W2VSe6 (Cm) by rev-vdW-DF2 -> volume 20.2 Å³ per atom
Mn4Co6SiGe (Amm2) by SevenNet-l3i5 (machine-learned potential) -> volume 11.5 Å³ per atom
ordered Ta$_{0.5}$Nb$_{0.5}$ (R$\bar{3}$m, rhombohedral) by DFT-HSE06 -> volume 18.4 Å³ per atom
Mg2HfZr3N6 (C2/m) by DFT-PBEsol -> volume 11.3 Å³ per atom